At the HSE level, a copper atom occupying a zinc lattice site complexed with a fluorine atom occupying an oxygen lattice site in wurtzite ZnO shows a (+1/0) defect level above the top of the valence band of 2.11 eV and a (+1/0) defect level below the bottom of the conduction band of 0.43 eV.

According to r²SCAN+U, the (11-1) surface of Ca2NbMoO6 (C2/m) (ending in O over NbMoO2, from the bulk band edges) has an E_vac − E_CBM of 2.4 eV.

At the r²SCAN with HSE06 band edges level, a vacant tellurium site in Ta2O3(TeO3)2 (P2_1/c) (lattice site 4e (0.13, 0.64, 0.82), growth environment where the defect forms most readily) shows a formation energy at the VBM for charge state +2 of 2.25 eV, a formation energy at the VBM for charge state +1 of 3.16 eV, a formation energy at the VBM for charge state 0 of 4.77 eV, a formation energy at the VBM for charge state -1 of 7.29 eV, a formation energy at the VBM for charge state -2 of 9.42 eV and a formation energy at the VBM for charge state -4 of 13.73 eV.

According to r²SCAN with HSE06 band edges, O vacancy in Ag2W2O7 (P-1) (site 2i at 0.17 0.51 0.7) (remark: further charges may be stable) has a full width at half maximum of the emission band at 300 K for hole capture at charge 0 of 0.49 eV.

At the r²SCAN level, an arsenic atom occupying a nitrogen lattice site complexed with a vacant gallium site in wurtzite GaN (remark: As_N–v_Ga(0) can rearrange into a lower defect; As_N–v_Ga can rearrange into a lower defect) shows a (0/−1) defect level above the top of the valence band of 1.48 eV.

At the HSE level, Ga migration by the interstitial mechanism in Y3Al5O12 (Ia-3d) (garnet, charge +3) shows a three-dimensional migration energy of 0.92 eV.

According to r²SCAN with HSE06 band edges, Tb on Zn's site in Zn2BeO3 (Imm2) (in the growth that favours it most) has a formation energy for E_F in the middle of the band gap of 0.83 eV.

According to HSE, Sb vacancy in Mg2GaSbN4 (Pmn21) has a (0/−1) defect level above the top of the valence band of 2.34 eV and a (0/−1) defect level below the bottom of the conduction band of 0.30 eV.

At the r²SCAN level, a vacancy of B next to interstitial H in cubic BAs (F-43m) shows a pair binding energy (energy released on pairing) for Va_B^0 + H_i^0 → (Va_B-H_i)^0 of 2.49 eV, a pair binding energy (energy released on pairing) for Va_B^-1 + H_i^0 → (Va_B-H_i)^-1 of 2.59 eV and a pair binding energy (energy released on pairing) for Va_B^-1 + H_i^-1 → (Va_B-H_i)^-2 of 2.48 eV.

At the r²SCAN with HSE06 band edges level, a gallium atom occupying a germanium lattice site in K2Ge(IO3)6 (R-3) (reservoirs: phases into which the host would decompose) shows a formation energy for E_F in the middle of the band gap of -0.52 eV.

According to DD-RSH-CAM, interstitial H in MgCdTe2 (Pmn21) has a (+1/−1) defect level above the top of the valence band of 1.52 eV and a (+1/−1) defect level below the bottom of the conduction band of 1.39 eV.

At the HSE level, the (110) surface of ZnAlON (Pmc21) (ending in ZnAlON over ZnAlON, from the bulk band edges) shows an E_vac − E_CBM of 3.1 eV.

At the r²SCAN+rVV10 level, a self-localized electron in cesium erbium cadmium telluride (CsErCdTe3) (Cmcm) (remark: no self-trapped carrier was found) shows a trapping energy E_trap of 0.00 eV.

At the PBE0 level, a fluorine atom occupying an oxygen lattice site complexed with an yttrium atom occupying a germanium lattice site in alpha-quartz GeO2 (P3_121) (remark: Y_Ge can rearrange into a lower defect) shows a pair binding energy (energy released on pairing) for F_O^+1 + Y_Ge^0 → (F_O-Y_Ge)^+1 of 1.44 eV, a pair binding energy (energy released on pairing) for F_O^+1 + Y_Ge^-1 → (F_O-Y_Ge)^0 of 1.96 eV and a pair binding energy (energy released on pairing) for F_O^-1 + Y_Ge^-1 → (F_O-Y_Ge)^-2 of 0.21 eV.

At the r²SCAN level, a (10-10) slab of intermetallic Zr2Ta3Ir (P6_3/mmc) (Zr2Ta-terminated, with 2 Ta beneath) shows a surface energy σ of 2.5 J m⁻².

At the r²SCAN+rVV10 with HSE06 band edges level, a promethium atom occupying a tellurium lattice site in Hf2TeS6 (C2/m) (remark: further charges may be stable; 4f levels left out) shows a (+1/−1) defect level above the top of the valence band of 0.27 eV and a (+1/−1) defect level below the bottom of the conduction band of 1.49 eV.